Calculated properties

Q: What does HSE06-D3(BJ)//r2SCAN+rVV10 give for the etch step (*N)2SiF2 + NH3(g) → (*N)SiF2(NH2) + *NH (NH3 breaking the Si-N back bond; once the site has reacted with 1 HF; the site also has a dative bond to *NH2) on β-Si3N4(0001) with surface densities of 6.0 NH2/nm² and 6.0 NH/nm² (1.50 nm² surface cell) (remark: r2SCAN+rVV10 missed its lab check on barriers; other bonds change too)?
A: The reverse activation energy is 1.55 eV.

Q: What does PBE0-D4//rev-vdW-DF2 give for solid Ir(C11H18P)(CO) (C11H18P has SMILES CCP(CC)CCc1cc[cH-]c1) (molecular crystal, space group Pna21, 4 formula units per primitive cell, hypothetical packing copied from the Rh analogue) (remark: the same calculation in rev-vdW-DF2 missed its lab check on differences between like compounds)?
A: The vibrationless sublimation energy Δ_subE at 0 K is 111.9 kJ mol⁻¹, the approximate solid-to-gas enthalpy change at 298 K (static energy change − 2RT) is 106.9 kJ mol⁻¹ and the change in D4 dispersion energy on sublimation (static, gas minus crystal) is 108.0 kJ mol⁻¹.